First-principles data

GAM run on AlCu2FeO4 (space group P-31m) (remark: doubtful: it includes the strain energy of another functional's geometry) finished: energy relative to the P-3m1 order = -89.89 meV/atom
Stillinger-Weber (force field) run on Hg6S5Te (space group R3) finished: shear modulus (Hill average) = 21.97 GPa, Young's modulus (Hill average) = 59.08 GPa, elastic constant C11 = 94.42 GPa, elastic constant C12 = 50.10 GPa, elastic constant C13 = 45.41 GPa, elastic constant C33 = 98.70 GPa
DFT (PBEsol) run on AgGaSe2 (space group Ama2) finished: density of states within about 0.4 eV of the Fermi level = 0.168 states/eV per atom, energy relative to the I-42d order = 64.94 meV/atom
hybrid DFT (HSE06) run on C4Cr4Mo2NbZr (space group I4mm), at p = 5 GPa finished: volume = 11.1 Å³/atom